{"formula": "Tl2Nb6VCl18", "sg": "R-3", "xc": "r2SCAN+U", "average Bader charge of Tl [e]": 0.81, "average Bader charge of Nb [e]": 1.39, "average Bader charge of V [e]": 1.48, "average Bader charge of Cl [e]": -0.64}
{"formula": "C6H9KO8", "sg": "P2_1", "xc": "r2SCAN+rVV10", "average Bader charge of K [e]": 0.91, "average Bader charge of H [e]": 0.38, "average Bader charge of C [e]": 0.93, "average Bader charge of O [e]": -1.24}
{"formula": "Tl3YPu2Te6", "sg": "C2/m", "xc": "r2SCAN+rVV10", "average Bader charge of Tl [e]": 0.49, "average Bader charge of Y [e]": 1.85, "average Bader charge of Pu [e]": 1.58, "average Bader charge of Te [e]": -1.08}
{"formula": "Sr2MgTeO6", "sg": "C2/m", "xc": "r²SCAN", "average Bader charge of Sr [e]": 1.63, "average Bader charge of Mg [e]": 1.77, "average Bader charge of Te [e]": 3.46, "average Bader charge of O [e]": -1.42}
{"formula": "Ag2FeInO4", "sg": "P-3m1", "xc": "r2SCAN+U", "average Bader charge of Ag [e]": 0.52, "average Bader charge of Fe [e]": 1.92, "average Bader charge of In [e]": 1.95, "average Bader charge of O [e]": -1.23}
{"formula": "Ti4CSb2P", "sg": "P-3m1", "xc": "r²SCAN", "average Bader charge of Ti [e]": 1.44, "average Bader charge of C [e]": -2.08, "average Bader charge of Sb [e]": -0.99, "average Bader charge of P [e]": -1.69}
{"formula": "Sc3Zr2S8", "sg": "C2/m", "xc": "r²SCAN", "average Bader charge of Sc [e]": 1.85, "average Bader charge of Zr [e]": 2.13, "average Bader charge of S [e]": -1.23}
{"formula": "Mg14HfZn", "sg": "P-6m2", "xc": "r²SCAN", "average Bader charge of Mg [e]": 0.63, "average Bader charge of Hf [e]": -6.29, "average Bader charge of Zn [e]": -2.27}
{"formula": "CaNi2P4", "sg": "I4/mmm", "xc": "r²SCAN", "average Bader charge of Ca [e]": 1.48, "average Bader charge of Ni [e]": 0.03, "average Bader charge of P [e]": -0.38}
{"formula": "BiCdI", "sg": "P21/m", "xc": "r2SCAN+rVV10", "average Bader charge of Bi [e]": 0.00, "average Bader charge of Cd [e]": 0.50, "average Bader charge of I [e]": -0.50}
{"formula": "Ba4Au3Ge5", "sg": "P-6m2", "xc": "r²SCAN", "average Bader charge of Ba [e]": 1.30, "average Bader charge of Au [e]": -0.93, "average Bader charge of Ge [e]": -0.48}
{"formula": "Sr2Ca7Mg2", "sg": "C2/m", "xc": "r²SCAN", "average Bader charge of Sr [e]": 1.02, "average Bader charge of Ca [e]": 0.41, "average Bader charge of Mg [e]": -2.45}
{"formula": "Pd5Zn2In", "sg": "Pbam", "xc": "r²SCAN", "average Bader charge of Pd [e]": -0.35, "average Bader charge of Zn [e]": 0.52, "average Bader charge of In [e]": 0.72}
{"formula": "TiCrIrGa", "sg": "F-43m", "xc": "r²SCAN", "average Bader charge of Ti [e]": 1.35, "average Bader charge of Cr [e]": 0.43, "average Bader charge of Ir [e]": -1.93, "average Bader charge of Ga [e]": 0.15}
{"formula": "HfOsSi", "sg": "P-62m", "xc": "r²SCAN", "average Bader charge of Hf [e]": 1.73, "average Bader charge of Os [e]": -1.32, "average Bader charge of Si [e]": -0.40}
{"formula": "SrInSn4", "sg": "F-43m", "xc": "r²SCAN", "average Bader charge of Sr [e]": 1.38, "average Bader charge of In [e]": 0.07, "average Bader charge of Sn [e]": -0.36}
{"formula": "TaPd5Zn", "sg": "P4/mmm", "xc": "r²SCAN", "average Bader charge of Ta [e]": 1.65, "average Bader charge of Pd [e]": -0.41, "average Bader charge of Zn [e]": 0.40}
{"formula": "Mg5RhAu2In2", "sg": "P4/mbm", "xc": "r²SCAN", "average Bader charge of Mg [e]": 1.54, "average Bader charge of Rh [e]": -3.04, "average Bader charge of Au [e]": -1.95, "average Bader charge of In [e]": -0.37}
{"formula": "In3Ga2", "sg": "C2/c", "xc": "r²SCAN", "average Bader charge of In [e]": 0.17, "average Bader charge of Ga [e]": -0.25}
{"formula": "Sc2MoInC", "sg": "P4/mmm", "xc": "r²SCAN", "average Bader charge of Sc [e]": 1.55, "average Bader charge of Mo [e]": 0.18, "average Bader charge of In [e]": -1.26, "average Bader charge of C [e]": -2.03}
{"formula": "ZrNbSe4", "sg": "C2/m", "xc": "r2SCAN+rVV10", "average Bader charge of Zr [e]": 1.93, "average Bader charge of Nb [e]": 1.67, "average Bader charge of Se [e]": -0.90}
{"formula": "Sr3MoN4", "sg": "Pmn2_1", "xc": "r²SCAN", "average Bader charge of Sr [e]": 1.48, "average Bader charge of Mo [e]": 2.16, "average Bader charge of N [e]": -1.65}
{"formula": "Y3Mg2Zr2", "sg": "Cmmm", "xc": "r²SCAN", "average Bader charge of Y [e]": 0.93, "average Bader charge of Mg [e]": -0.53, "average Bader charge of Zr [e]": -0.87}
{"formula": "La7Rh5", "sg": "C2/m", "xc": "r²SCAN", "average Bader charge of La [e]": 1.22, "average Bader charge of Rh [e]": -1.70}
{"formula": "LiMgBeH5", "sg": "C2/c", "xc": "r²SCAN", "average Bader charge of Li [e]": 0.91, "average Bader charge of Mg [e]": 1.68, "average Bader charge of Be [e]": 1.64, "average Bader charge of H [e]": -0.84}
{"formula": "potassium hexafluorotantalate (KTaF6)", "sg": "Fm-3m", "xc": "r²SCAN", "average Bader charge of K [e]": 0.94, "average Bader charge of Ta [e]": 3.30, "average Bader charge of F [e]": -0.71}
{"formula": "NaHg2OsO4", "sg": "I-4m2", "xc": "r2SCAN+rVV10", "average Bader charge of Na [e]": 0.90, "average Bader charge of Hg [e]": 0.05, "average Bader charge of Os [e]": 2.60, "average Bader charge of O [e]": -0.90}
{"formula": "BaGaSn3", "sg": "I4mm", "xc": "r²SCAN", "average Bader charge of Ba [e]": 1.29, "average Bader charge of Ga [e]": -0.19, "average Bader charge of Sn [e]": -0.37}
{"formula": "La2Sn", "sg": "I4/mmm", "xc": "r²SCAN", "average Bader charge of La [e]": 0.80, "average Bader charge of Sn [e]": -1.61}
{"formula": "Rb2HAsO4·2H2O", "sg": "P2_1/c", "xc": "r²SCAN", "average Bader charge of Rb [e]": 0.90, "average Bader charge of H [e]": 0.63, "average Bader charge of As [e]": 2.78, "average Bader charge of O [e]": -1.29}
{"formula": "Sr4Bi2S", "sg": "Cmce", "xc": "r2SCAN+rVV10", "average Bader charge of Sr [e]": 1.41, "average Bader charge of Bi [e]": -2.04, "average Bader charge of S [e]": -1.57}
{"formula": "Rb4InGe3Br12", "sg": "Im-3m", "xc": "r2SCAN+rVV10", "average Bader charge of Rb [e]": 0.89, "average Bader charge of In [e]": 1.15, "average Bader charge of Ge [e]": 0.98, "average Bader charge of Br [e]": -0.64}